Calculated properties

compound; space group; system; functional; remark; result
α-cristobalite SiO2(101) with a single-silanol density of 4.9 nm⁻²; -; "band of the Hf-O stretch of OH bonded to Hf (mixed with the bend of OH bonded to Hf; one mode per cell) at the reacting site before the step O-HfCl(OH)2* + H2O → O-Hf(OH)3* + HCl (earlier: HfCl4 binds at O-H and loses Cl as HCl, then H2O replaces the grafted group's Cl with OH, releasing HCl (twice)), 1.6 nm² cell"; rev-vdW-DF2; not checked against measurements; per-cell infrared absorption intensity for light polarized normal to the surface 3.0 km/mol
Al0.25Ga0.75N grown pseudomorphically on GaN(0001); -; "Al atom (bonded to 3 N at 1.81 Å; 2.4 Å from the defect's centre; 3.4 Å into the Al0.25Ga0.75N from the interface at the N face (000-1) of GaN) at an N vacancy (charge +3; 4.1 Å into the Al0.25Ga0.75N from the interface at the N face (000-1) of GaN) in a stack"; PBEsol ΔSCF on HSE06 geometries; "atoms' shifts narrowly missed their lab check; one small model of the interface; the alloy is an ordered stand-in; a final state kept from drawing electrons into an empty level; the frozen core made Al's shifts 12% off in test molecules"; "Al 2p binding energy minus its average over interior sites of the Al0.25Ga0.75N without the defect 1.57 eV; ΔE_init(Al 2p) relative to the mean binding energy inside defect-free Al0.25Ga0.75N 1.67 eV; Al 2p CLS, final-state term (zero at the mean line inside defect-free Al0.25Ga0.75N) -0.10 eV"
GaSb; F-43m; in tension along [221], other stresses relaxed; PBEsol; not checked against measurements; engineering strain corresponding to the ideal tensile strength 17.5 %
solution-phase reaction [MoO3(OH)]⁻ + C6H6O3 ⇌ [MoO3(C6H5O3)(H2O)]⁻ in water; -; ligand, in any protonation state: maltolate; ωB97M-V/SMD//B3LYP-D4 with 12 explicit outer waters; not checked against measurements, and ωB97M-V/SMD's mean absolute error on binding constants is 2.5 log units; "log10 equilibrium constant (25 °C) 3.3; standard Gibbs free energy of reaction at 25 °C -18.9 kJ/mol"
transition state of the gas-phase ligand exchange Ru(CH2CHCH2)2(cod) + Si2H6 → RuH(CH2CHCH2)(cod) + CH2CHCH2SiH2SiH3; -; "singlet path; cod: 1,5-cyclooctadiene"; ωB97X-D3(BJ); -; "magnitude of ν_imag 236 cm-1; Ru–Si distance for the extra bond between the two reactants 2.57 Å; Ru–Si Mayer BO (additional inter-reactant bond) 0.42; Σq_Hirshfeld (atoms of reactant 1) 0.18 e"
the transition state of the gas-phase protolysis Al(C2H5)2(CH3O) + CH3OH → Al(C2H5)(CH3O)2 + C2H6; -; singlet path; ωB97X-D3(BJ); -; "length of the breaking Al–C bond 2.12 Å; Mayer bond index of the breaking Al···C bond 0.68; length of the breaking H–O bond 1.18 Å; Mayer bond index of the breaking H···O bond 0.49; forming Al–O bond length 1.87 Å; forming-bond Al-O Mayer BO 0.62"
amorphous In-Ga mixed oxide with a molar In-to-Ga ratio of 1:5; -; "O atom (bonded to 2 In and 1 Ga; 3.21 Å from the defect) at interstitial H (charge +1; as a hydroxyl; nearest metals Ga at 2.5 Å, In at 2.6 Å, Ga at 2.6 Å, In at 2.6 Å and Ga at 2.7 Å)"; r²SCAN; "such values missed their lab check; a learned potential made the glass"; "¹⁷O quadrupolar coupling constant C_Q 5.64 MHz; electric field gradient asymmetry parameter 0.75"
TiB2; P6/mmm; cleavage on the (11-20) plane, AlB2-type structure; r²SCAN; "this method missed its lab check; leaves out plastic flow and lattice trapping"; "Griffith K_Ic for the least tough crack-front direction 2.29 MPa m^0.5; Griffith fracture toughness K_Ic (max. over crack front orientations) 2.38 MPa m^0.5"
P-3m1 hexagonal La2O3 (0001) film, free-standing, 4 cation layers; -; indexed on a 3.9 × 3.9 × 6.1 Å cell, 2×2 cell, with 3 × (O replaced by NH) on each face per 53 Å² cell; one-shot HSE06 on r2SCAN+rVV10 orbitals and geometries; not checked against measurements; "surface energy σ (mean of both faces, relative to the crystal and free NH3 and H2O at 0 K) 2.20 J m-2; energy relative to the bulk hexagonal (P-3m1) phase and free NH3 and H2O at 0 K 918.5 meV per cation; E(products) − E(reactants) per O replaced by NH when the bare slab reacts with NH3 and liberates H2O 1.646 eV"
amorphous In-Ga mixed oxide with a molar In-to-Ga ratio of 1:1; -; "In atom (bonded to 4 O; 3.26 Å from the defect) at an O vacancy with one H 2.6 Å away (charge -1; as H on metal; the missing O was bonded to 2 In and 1 Ga; the metals nearest to the vacant site are Ga at 1.6 Å, In at 1.9 Å, In at 2.0 Å, Ga at 3.6 Å and In at 3.7 Å)"; HSE06 on r2SCAN geometries; "such values missed their lab check, which had only other elements; a learned potential made the glass; metals trap two of the electrons, and in HSE06 such forms are almost never as stable as charge +1"; ¹¹⁵In quadrupolar coupling constant C_Q -361 MHz
near-interfacial O_i defect in an a-Al2O3/a-InGaZnO4 stack; -; 5.0 Å into the amorphous Al2O3 from interface 2, bonded to 1 O at charge +2, bonded to 3 Al at charge -2; HSE06; one site in one model; "total spin magnetization in charge state 0 0.00 μ_B; O–O bond length, the shortest bond of the O atom, in charge state 0 1.437 Å; q_IAO(O), charge state 0 -0.43 e"
amorphous In-Ga mixed oxide with a molar In-to-Ga ratio of 3:1; -; O atom (neighbours In at 2.04 Å (which has 5 O), In at 2.12 Å (6 O), In at 2.21 Å (6 O)), defect-free, quenched sample 8, 1 eV broadening, energy scale calibrated to ZnO's measured peak; LAK with a full core hole on r2SCAN geometries; "not checked against measurements; a learned potential made the glass"; "O K-edge σ_abs at peak 1 of 3 0.73 Mb; absolute height of the 2nd of 3 peaks in the oxygen K-edge absorption spectrum 0.86 Mb; O K-edge XANES peak cross-section (peak 3 of 3) 0.41 Mb"
clean (110) surface of copper; -; one impact of a neutral 25 eV Ar atom, incident along the normal, on a line that passes 1.25 Å from Cu at the top and 1.01 Å from Cu 1.1 Å below the top, slab at 0 K, depths below the host's highest atom, negative above it; r2SCAN molecular dynamics; one trajectory, not a mean; "potential energy gain after 1.2 fs -0.03 eV; potential energy gain after 7.1 fs -0.03 eV; potential energy gain after 13 fs 0.09 eV; potential energy gain after 19 fs 0.80 eV; potential energy gain after 25.1 fs 4.39 eV; potential energy gain after 32.3 fs 9.10 eV"
CO(ads) → C(ads) + O(ads) on Ru(0001) covered with 11.8 F atoms nm⁻²; -; 1.02 nm² cell; optB88-vdW//rev-vdW-DF2; not checked against measurements; reaction energy for separately adsorbed reactants and products 1.89 eV
adsorbate-free Rh(111); -; "surface Rh atom (bonded to 9 Rh, and to Cl of the adsorbate; level with the adsorbate-free surface's top heavy atom; one of 4 alike) beside intact adsorbed WOCl4, coverage 1.01 per nm²"; r2SCAN on r2SCAN+rVV10 geometries; "partly dissociated, with a bond stretched by over 18%; at best metastable, as a reacted form is lower"; "Rh Bader charge (ground state) 0.07 e; final-state Bader charge of Rh, including the core-hole charge -0.06 e; initial-state Rh 3d5/2 CLS range over like atoms (max − min) 0.06 eV"
initially unpassivated gold (111) surface with oxygen adsorbed to an areal density of 10.3 atoms/nm²; -; reaction O(g) → O(surface), 0.87 nm² cell; rev-vdW-DF2//r2SCAN+rVV10; "r2SCAN+rVV10 missed its lab check; a rebuilt layer, which a real surface needn't reach"; average ΔE of reaction over the coverage range from zero to the present coverage -3.25 eV